[r2SCAN] orthorhombic Ni2Au4VTa (#21): formation energy = -0.02 eV/atom
[r2SCAN] Al5CoPd3Pt (Pmm2): formation energy = -0.84 eV/atom
[r2SCAN] Ge4Si7C (P3m1): formation energy = 0.22 eV/atom
[MACE-MPA-0 (machine-learned potential)] tetragonal NbSnPb2O6 (#123): formation energy = -1.80 eV/atom
[HSE06] monoclinic Ge3STe2 (#8): formation energy = -0.07 eV/atom
[HSE06] cubic GaAl3Fe2 (#227): formation energy = 0.21 eV/atom
[r2SCAN+rVV10] cubic CO (#216): formation energy = 2.36 eV/atom
[rVV10] orthorhombic Ru2TiHf3 (#38) (remark: doubtful: it includes the strain energy of another functional's geometry): formation energy = -0.43 eV/atom